DFT results

NbNiAs2 (Pnma), r2SCAN structure, axes b < a < c by PBEsol + Boltzmann transport with a constant relaxation time (remark: the same calculation in r2SCAN missed its lab check on Hall coefficients for a constant mean free path) => ordinary weak-field Hall coefficient at 295 K (negative if electron-like) (field along a) 8.90 ×10⁻¹⁰ m³/C, ordinary weak-field Hall coefficient at 295 K (negative if electron-like) (field along b) 1.98 ×10⁻¹⁰ m³/C, ordinary weak-field Hall coefficient at 295 K (negative if electron-like) (field along c) 0.248 ×10⁻¹⁰ m³/C, ordinary weak-field Hall coefficient at 295 K (negative if electron-like) (averaged over directions) 3.71 ×10⁻¹⁰ m³/C
the gas-phase dissociative electron attachment e⁻ + V(O)H → VH⁻ + O by PBE0-D3(BJ)//ωB97X-D3(BJ) (remark: not checked against measurements) => thermochemical threshold energy at 0 K 5.61 eV
IrAl (Pm-3m), free-standing 0.78 nm thick (111) film, 9 atomic layers, both faces Al-terminated by r²SCAN => density of states at the Fermi level 0.379 states/(eV atom)
wet-chemical oxidation of the Si-C bond in a SiOCH low-k dielectric (Si(OSiH₃)₃-CH₃ cluster) by aqueous H₂O₂, 3 further explicit waters, etchant at 1 mol/L, multistep oxidation by ωB97M-V/SMD//B3LYP-D4 (remark: this method missed its lab check; probably too high, as this functional overestimates saddles with a long O-O bond) => electronic energy of the second transition state relative to the separated reactants (C-O forms, Si-C breaks and O-O breaks) 109.2 kJ/mol
C dangling bond back-bonded to three Si atoms near the interface of SiO₂ on the polar (0001) and (000-1) faces of 4H-SiC, 0.8 Å into the 4H-SiC from interface 2, the C face, (000-1), of 4H-SiC against SiO2, total charge 0, reaction: C-H + H2O → C-OH + H2 by RPBE + transition-state theory with a kT/h prefactor (remark: one path at one site in one model; not checked against measurements) => log10 of the zero-point-corrected forward rate per second (at 125 °C) -34.5, log10 of the zero-point-corrected forward rate per second (at 400 °C) -14.9, log10 of the zero-point-corrected reverse rate per second (at 125 °C) -9.6, log10 of the zero-point-corrected reverse rate per second (at 400 °C) -0.2
hydroxylated anatase TiO₂(001) surface (4.7 terminal OH/nm²), F atom (bonded to 2 Ti of the surface) of reacted MoF6 (split into F5MoO (with O from the slab, on Ti) and F (on Ti)), coverage 0.78 per nm² by r²SCAN ΔSCF on r²SCAN+rVV10 geometries (remark: not checked against measurements; the real surface's full reconstruction is left out; other products may be lower) => core-level F 1s binding-energy shift (relative to F bonded to Mo in gaseous MoF6) -2.76 eV, initial-state part of the F 1s shift (relative to F bonded to Mo in gaseous MoF6) -1.48 eV, final-state (screening) part of the F 1s shift (relative to F bonded to Mo in gaseous MoF6) -1.28 eV
pristine platinum (111) surface, one impact of a neutral 6.8 eV Xe atom, incident at 30° from the normal, on a line that passes 1.34 Å from Pt at the top and 1.09 Å from Pt at the top, slab at 0 K, at the moment of the greatest force on the projectile by r²SCAN (remark: not checked against measurements; one trajectory, not a mean) => potential energy (relative to the slab at rest and the projectile far away) 3.15 eV
monoclinic ZrO2 (P21/c), Mo on Zr's site, net spin 1 μB at charge +1 and 2 μB at charge 0 by DD-r²SCAN (remark: the host also self-traps holes; such values missed their lab check) => emission width at 0 K (hole capture at charge 0) 0.54 eV
freestanding Hf₀.₅Zr₀.₅O₂ membrane with (101) faces and 5 cation layers, derived from the tetragonal P42/nmc polymorph, indexed on a 3.6 × 3.6 × 5.2 Å cell, Hf and Zr in alternate planes, in-plane lattice relaxed, with areas as cut, bare by r²SCAN+rVV10 (remark: not checked against measurements) => mean bond length of O bound to 3 cations (at the face with the higher vacuum level) 2.18 Å, mean Bader charge of O bound to 3 cations (at the face with the higher vacuum level) -1.34 e, mean bond length of O bound to 4 cations (at the face with the higher vacuum level) 2.19 Å, mean Bader charge of O bound to 4 cations (at the face with the higher vacuum level) -1.34 e
gas-phase reaction GeEtCl3 → GeHCl3 + C2H4 by ωB97M(2)//PBE0-D3(BJ) (remark: not checked against measurements) => activation enthalpy at 298 K (one step) 368.3 kJ/mol
clean (111) surface of copper, reaction Hf(NMe2)4 → Hf(NMe2)3* + NMe2* (Hf(NMe2)4 = tetrakis(dimethylamido)hafnium) at a full inhibitor layer of 3-hexyne (bound by hexyne → C6H9* + ½ H2; 2.7 per nm²), less one molecule per cell,, 1.48 nm² cell by r²SCAN+rVV10 (remark: not checked against measurements; an unconfirmed saddle; the inhibitors move aside, over an unknown barrier) => transition-state energy (relative to the separated reactants) 0.55 eV, activation barrier (from the adsorbed state) 1.48 eV
a-InGaZnO (In:Ga:Zn = 4:2:3), In atom (bonded to 6 O; 3.38 Å from the defect) at an O vacancy holding two H (charge +2; as one H on metal and a hydroxyl; the missing O was bonded to 1 In, 1 Ga and 2 Zn; nearest metals Ga at 1.8 Å, Zn at 2.1 Å, In at 2.5 Å, Zn at 2.9 Å and Zn at 3.5 Å) by r²SCAN (remark: such values missed their lab check, which had only other elements; a learned potential made the glass) => quadrupole coupling C_Q of ¹¹⁵In -136 MHz, field-gradient asymmetry η 0.21
amorphous Al2O3 with 7.2 OH per nm², reaction O-H* + SiMe2Cl2 → O-SiMe2Cl* + HCl (SiMe2Cl2 = dichlorodimethylsilane), 1.11 nm² cell by r²SCAN+rVV10 (remark: one patch of a glass that a learned potential made; the slab has a lower form) => H-Cl distance at the transition state (a bond that the reaction forms) 3.69 Å, Si-O distance at the transition state (a bond that the reaction forms) 1.73 Å, O-H distance at the transition state (a bond that the reaction breaks) 0.96 Å, Si-Cl distance at the transition state (a bond that the reaction breaks) 2.69 Å, lower bound on the transition state's imaginary frequency 82 cm-1, zero-point correction to the transition-state energy (relative to the separated reactants) 0.03 eV
vanadium occupying one Mo lattice site in 2H-MoS₂ (free-standing monolayer, εxx = εyy = +4%) by HSE => highest stable charge 0.00 e, lowest stable charge -1 e
RuAl(110) (clean surface), surface Al atom (bonded to 6 Ru and 3 Al, and to O of the adsorbate; 0.1 Å above the adsorbate-free surface's top heavy atom) beside reacted Si(OEt)4 (split into C6H15O3Si (on Al and Ru) and C2H5O (on Al and Ru)), coverage 1.00 per nm² by RPBE ΔSCF on r²SCAN+rVV10 geometries (remark: its lab check passed, but had no case like this; its calibration, in a metal, may not carry over; other products may be lower) => core-level Al 2p3/2 binding energy (from the Fermi level, calibrated to one measured line) 72.25 eV
the gas-phase protolysis WF6 + CH3CH(CH3)OH → W(CH3CH(CH3)O)F5 + HF by ωB97X-D3(BJ) => W-F distance (reacting bond in the first reactant) 1.84 Å, W-F Mayer bond order (reacting bond in the first reactant) 1.09, Hirshfeld charge on the W in the first reactant 0.99 e, H-O distance (reacting bond in the second reactant) 0.96 Å, H-O Mayer bond order (reacting bond in the second reactant) 0.98
O₂_Se substitutional complex in monolayer 1T-SnSe₂ without substrate by HSE (remark: a lower bound, as the guest's own compounds aren't counted; not checked against measurements) => formation energy when neutral (Sn-rich, with O from O2 gas) -2.46 eV, formation energy when neutral (Se-rich, with O from O2 gas) -1.85 eV
aluminum antimonide (AlSb), Niᵢ by r²SCAN+rVV10 with HSE06 band edges (remark: a lower state may be missing; spin-orbit coupling matters here, and is left out; less sure for a partly filled d or f shell; a charge may not be stable) => transition level above valence band (0/-2) 1.56 eV, transition level below conduction band (0/-2) 0.19 eV
Ga₂O₃ (amorphous), O atom (bonded to 3 Ga; 3.20 Å from the defect) at an O vacancy holding one H (charge +1; as H on metal; the missing O was bonded to 3 Ga; nearest metals Ga at 1.7 Å, Ga at 2.5 Å, Ga at 2.6 Å, Ga at 3.6 Å and Ga at 3.6 Å) by r²SCAN (remark: not checked against measurements; a learned potential made the glass; includes a lasting rearrangement of the glass; without the cell's charged background, about 0.2 eV higher per unit of positive charge; with the core hole its sign may differ) => initial-state O 1s binding-energy shift (relative to its element's mean in the defect-free film) 0.13 eV, initial-state O 1s binding-energy shift (relative to the same atom without the defect) 0.11 eV
SiH₃N(CH₂)(CH₃) + CH₄ abstraction channel of the gas-phase SiH₃N(CH₃)₂ + CH₃ reaction by CCSD(T)//ωB97X-D3(BJ) => reaction enthalpy at 298 K -52.7 kJ/mol
the reaction H2* → 2 H* on Rh(111) precovered with 1.3 (Cp) per nm², 1.57 nm² cell by harmonic transition-state theory on optB88-vdW//rev-vdW-DF2 (remark: the same calculation in rev-vdW-DF2 missed its lab check on clean surfaces' barriers) => log10 of the backward rate constant in s⁻¹ (300 °C, per site at unit coverages) 8.4, log10 of the reaction probability per collision from the gas (300 °C, if the layer doesn't block it) 0.0
scission of surface-bound CH₃CH(C)NCHCNCCH into surface-bound CH₃CH(C)NCHCNC and CH on Ni(111) by RPBE//rev-vdW-DF2 (remark: the saddle has no imaginary mode on a rigid slab; the surface itself rearranges) => activation barrier from the adsorbed reactant 0.86 eV
a-SiO₂ slab with 4.1 surface OH per nm², reaction O-H* + HfI4 → O-HfI3* + HI, 1.45 nm² cell, gas at 10 Pa by transition-state theory on HSE06-D3(BJ)//r²SCAN+rVV10 (remark: r2SCAN+rVV10 missed its lab check on sticking probabilities; one patch of a glass that a learned potential made; the slab has a lower form) => log10 of the reverse rate constant in s⁻¹ (250 °C) 11.2, log10 of the reaction probability per collision (250 °C) 0.0
non-crystalline In-Ga oxide of metal composition In:Ga = 1:2, O vacancy (charge +1; the missing O was bonded to 4 In; nearest metals In at 2.2 Å, In at 2.3 Å, In at 2.3 Å, Ga at 3.3 Å and Ga at 3.6 Å) by LAK on r²SCAN geometries (remark: not checked against measurements; a learned potential made the glass; it may ionize in a larger cell; this form is never the stable one in HSE06) => standard deviation of the whole ESR pattern from In, Ga and H hyperfine splittings 277.5 mT, standard deviation of the whole ESR pattern from In, Ga and H hyperfine splittings (without the nucleus that adds most) 124.1 mT, participation ratio of the spin (as a share of a cell of about 180 atoms) 0.067